Simulation summary

## Ca₄RhAg(110) slab (C2/c), Ag-terminated, with Ca beneath
r2SCAN results
E_surf: 0.6 J m⁻²

## Sm₃Tl₅(110) slab (Cmcm), Tl-terminated, with Sm beneath
r2SCAN results
E_surf: 0.8 J m⁻²

## dihafnium nitride(010) slab (Pnnm), terminated by half a layer of N, with Hf beneath
r2SCAN results
E_surf: 2.5 J m⁻²

## CaPd₂Si₂(101) slab (I4/mmm), terminated by half a layer of Ca, with Pd beneath
r2SCAN results
E_surf: 1.2 J m⁻²

## Ba4PtO6 (R-3c), (01-12) surface, ending in half a plane of Ba over O
r2SCAN results
remark: The ionisation energy lies outside the usual range, so it may be wrong
E_surf: 0.9 J m⁻²

## C22H34Co2N2O20 (P-1), (100) surface, ending in O (out of CO) over half a plane of H, CO, O, half a plane of H, H, C (out of CO) and C
r2SCAN+rVV10 results
E_surf: 0.3 J m⁻²

## L1₂-ordered Pt₃Ag(111) slab, Pt₃Ag-terminated, with Pt₃Ag beneath
r2SCAN results
E_surf: 1.4 J m⁻²

## ZrCuGa(101̄2) slab (P6₃/mmc), CuGa-terminated, with 2 Zr beneath
r2SCAN results
E_surf: 1.6 J m⁻²